First-principles data

compound; case; theory; quadrupole coupling eQVzz/h of ⁶⁹Ga [MHz]; net spin on the atom (in its Voronoi cell) [electrons]
beta-gallium(III) oxide; Au dopant on a Ga site (AuGa), charge -1, spin 1/2, on the Ga site with 6 O at a mean 2.00 Å, about C1 symmetry, nucleus: Ga with 6 O at 1.94 to 2.10 Å, 3.16 Å from the atom with the most spin; PBEsol on HSE06 geometries; 13.4; -0.001